compound; space group; system; theory; remark; result
monoclinic NaY₂ScS₄ (sodium yttrium scandium sulfide); #12; -1.5% uniaxial strain along [010]; DFT-PBE; doubtful: the average over energy may be far from the value at the Fermi level itself, and can even change the other way; near-Fermi-level density of states (DOS, window half-width ≈ 0.2 eV) 0.355 states/eV per atom
tetragonal PtGe₃Se₃Te; #123; +1% uniaxial strain along [110]; DFT (LDA); doubtful; near-Fermi-level density of states (DOS, window half-width ≈ 0.2 eV) 0.256 states/eV per atom
Mo₃SnTe₈ (molybdenum tin telluride); -; two-dimensional crystal, -1.2% biaxial strain in its plane; PBE+D3(BJ); -; "near-Fermi-level density of states (DOS, window half-width ≈ 0.2 eV) 0.429 states/eV per atom; energy difference ΔE with respect to the unstrained lattice 3.177 meV/atom; mean normal membrane stress (tension positive) -2.259 N/m"
monoclinic Ta-Nb-Ru compound Ta₃Nb₂Ru₅; #10; -; DFT-PBE; -; near-Fermi-level density of states (DOS, window half-width ≈ 0.2 eV) 0.609 states/eV per atom
PdNi3GeSi3; Pm; -; DFT-PBE; -; near-Fermi-level density of states (DOS, window half-width ≈ 0.2 eV) 0.335 states/eV per atom
tetragonal NaLuVO₄ (sodium lutetium vanadium oxide); #107; -; DFT-PBE; -; "near-Fermi-level density of states (DOS, window half-width ≈ 0.2 eV) 0.518 states/eV per atom; near-EF spin polarization 88.16 %; max. atomic spin moment ms 0.752 μB"
tetragonal MoAlN₂ (molybdenum aluminum nitride); #123; on the lattice of MoVN2; DFT-PBEsol; doubtful; near-Fermi-level density of states (DOS, window half-width ≈ 0.2 eV) 0.505 states/eV per atom
NbMo; Cmmm; +1.5% biaxial strain in the (100) plane; DFT-PBE; -; "near-Fermi-level density of states (DOS, window half-width ≈ 0.2 eV) 0.682 states/eV per atom; ⟨vF⟩ 7.046 10⁵ m/s; energy difference ΔE with respect to the unstrained lattice 9.441 meV/atom; mean biaxial stress (tension positive) 5.652 GPa"